DFT results

formula & symmetry & system & method & remark & result \\
\hline
WGe$_{2}$ (tungsten germanide) & I4/mmm & - & PBEsol & - & theoretical VBM–CBM gap 0.0 eV \\
intermetallic MnFePt & Imm2 & in the MnFeNi lattice & PBEsol & doubtful; without LO-TO splitting & top zone-centre optical mode 325 cm⁻¹ \\
Pb$_{2}$Sn$_{2}$Te$_{2}$SSe & Cm & - & r2SCAN & - & formation energy -0.4 eV per atom \\
GaAlP$_{2}$ (gallium aluminum phosphide) & P2/m & - & r2SCAN & without LO-TO splitting & top zone-centre optical mode 470 cm⁻¹ \\
beta-NaFeO2-type ZnGeN$_{2}$ & - & +2% uniaxial deformation along [100], cell otherwise fixed & r2SCAN & - & static k value 10 \\
Ba$_{3}$As$_{2}$P & P-62m & - & r2SCAN+D3(BJ) & - & direction-averaged hole mass m$_{h}$ (harmonic mean) 0.757 m_0 \\
Hg$_{3}$ZnSeTe$_{3}$ & Pmm2 & +1.6% (001) biaxial strain & Stillinger-Weber (force field) & - & mean atomic volume 31 Å³ per atom \\
intermetallic MoWAl & Fmm2 & - & PBEsol & - & density of states within about 0.2 eV of the Fermi energy 0.754 states/eV per atom; G$_{VRH}$ 92.02 GPa; aggregate Young's modulus Y (VRH) 241.5 GPa; Poisson's ratio (Voigt–Reuss–Hill average) 0.312; longitudinal sound velocity v$_{l}$ (polycrystalline) 5.508 km s⁻¹; speed of sound (shear waves, polycrystal) 2.879 km s⁻¹ \\